DFT results

At the r2SCAN level, a silicon vacancy (V(Si)) in MoSi₂ in I4/mmm, no. 139 shows a relaxation volume (225-site supercell) of -2.1 Å³ and a distance from the vacant site to the nearest Si atom of 2.45 Å. According to PBEsol, zinc replacing titanium (Zn(Ti)) in B1 TiC (remark: not checked against measurements) has a relaxation volume of 1.7 Å³, a slope of the formation energy with tensile biaxial strain in the (001) plane of -44 meV/% and a slope of the formation energy with tensile strain under uniaxial stress along [100] of -18 meV/%. According to RPBE, substitutional magnesium (Mg(Pt)) in fcc Pt (remark: the same calculation in PBEsol missed its lab check) has a relaxation volume of -0.2 Å³, a slope of the formation energy with tensile biaxial strain in the (111) plane of 2 meV/% and a slope of the formation energy with tensile strain under uniaxial stress along [100] of 0 meV/%. At the PBEsol level, a ruthenium-vacancy complex (V(Ir)–Ru(Ir)) in face-centered cubic Ir (in the lowest-energy configuration along its migration path) (remark: a rival form or path lies close; this method missed its lab check) shows a relaxation volume of -6.1 Å³. At the r2SCAN level, an interstitial hydrogen atom adjacent to an interstitial hydrogen atom (Hᵢ–Hᵢ) in CuAu-type In₀.₅Ga₀.₅As (chemically ordered alloy, most stable configuration at every charge state) (remark: not checked against measurements) shows a relaxation volume (charge 0) of 6.3 Å³, a slope of the formation energy with tensile biaxial strain in the (001) plane (charge 0) of -23 meV/% and a slope of the formation energy with tensile strain under uniaxial stress along [100] of the tetragonal cell (charge 0) of -11 meV/%. At the DD-r2SCAN level, F on O's site next to interstitial F in bixbyite In2O3 in Ia-3 (in its lowest form at each charge) (remark: not checked against measurements) shows a relaxation volume (charge 0) of 6.9 Å³, a slope of the formation energy with tensile biaxial strain in the (001) plane (charge 0, minimum over orientations) of -106 meV/%, a slope of the formation energy with tensile biaxial strain in the (001) plane (charge 0, maximum over orientations) of -63 meV/%, a slope of the formation energy with tensile strain under uniaxial stress along [110] (charge 0, minimum over orientations) of -63 meV/% and a slope of the formation energy with tensile strain under uniaxial stress along [110] (charge 0, maximum over orientations) of 5 meV/%. At the DD-r2SCAN level, a hafnium vacancy adjacent to tungsten replacing hafnium (V(Hf)–W(Hf)) in ordered Hf₀.₅Zr₀.₅O₂ in Pc, no. 7 (chemically ordered alloy, most stable configuration at every charge state) (remark: not checked against measurements) shows a relaxation volume (charge -3, Fermi level at the valence band top) of 5.7 Å³ and a relaxation volume (charge -3, Fermi level at the conduction band bottom) of -0.8 Å³. According to HSE06, C on O's site in wurtzite ZnO in P63mc (in its lowest form at each charge) (remark: not checked against measurements) has a relaxation volume (charge -1, Fermi level at the valence band top) of 3.0 Å³, a relaxation volume (charge -1, Fermi level at the conduction band bottom) of 0.4 Å³, a slope of the formation energy with tensile biaxial strain in the (001) plane (charge -1, Fermi level at the valence band top) of -23 meV/%, a slope of the formation energy with tensile strain under uniaxial stress along [100] (charge -1, Fermi level at the valence band top, minimum over orientations) of -28 meV/% and a slope of the formation energy with tensile strain under uniaxial stress along [100] (charge -1, Fermi level at the valence band top, maximum over orientations) of 4 meV/%. At the r2SCAN level, a boron vacancy adjacent to carbon replacing boron (V(B)–C(B)) in c-BN (global-minimum configuration found for each charge state) (remark: not checked against measurements) shows a relaxation volume (charge -2, Fermi level at the valence band top) of 1.4 Å³, a relaxation volume (charge -2, Fermi level at the conduction band bottom) of 0.3 Å³, a slope of the formation energy with tensile biaxial strain in the (001) plane (charge -2, Fermi level at the valence band top, minimum over orientations) of -79 meV/%, a slope of the formation energy with tensile biaxial strain in the (001) plane (charge -2, Fermi level at the valence band top, maximum over orientations) of -40 meV/%, a slope of the formation energy with tensile strain under uniaxial stress along [110] (charge -2, Fermi level at the valence band top, minimum over orientations) of -51 meV/% and a slope of the formation energy with tensile strain under uniaxial stress along [110] (charge -2, Fermi level at the valence band top, maximum over orientations) of -20 meV/%. At the HSE06 level, Pd on Si's site in diamond cubic Si in Fd-3m (in its lowest form at each charge) shows a relaxation volume (charge +2, Fermi level at the valence band top) of -0.3 Å³, a relaxation volume (charge +2, Fermi level at the conduction band bottom) of -6.0 Å³, a slope of the formation energy with tensile biaxial strain in the (001) plane (charge +2, Fermi level at the valence band top) of 2 meV/% and a slope of the formation energy with tensile strain under uniaxial stress along [110] (charge +2, Fermi level at the valence band top) of 1 meV/%. At the r2SCAN level, diffusion of interstitial oxygen in Zr in P6₃/mmc, no. 194 (at the highest-energy saddle point for 3D diffusion, O coordinated by 3 Zr) (remark: rough, from a coarse k-mesh) shows a relaxation volume of 9.7 Å³. At the HSE06 level, an interstitial bromine atom (Brᵢ) in monoclinic Ga₂O₃ (in the lowest-energy configuration along its migration path) (remark: not checked against measurements) shows a relaxation volume (charge +1, Fermi level at the valence band top) of 23.4 Å³ and a relaxation volume (charge +1, Fermi level at the conduction band bottom) of 30.8 Å³.